{"formula": "monoclinic Pt5SSe7Te2", "sg": "Cm", "case": "Cl substituting for Se (ClSe) (site 7 of 7), x_Cl = 14.3%", "xc": "r²SCAN+rVV10", "average DOS within approximately ±0.4 eV of the Fermi level [states/eV per atom]": 0.323}